First-principles data

r2SCAN+U run on strontium iron iridium oxide (Sr6FeIr2O12) in C2/m, no. 12 finished: ΔHf = -2.4 eV atom⁻¹
r2SCAN run on BiMg2O2(PO4) in Cmcm, no. 63 finished: average Bi Bader charge = 1.91 e, average Mg Bader charge = 1.77 e, average P Bader charge = 3.89 e, average O Bader charge = -1.56 e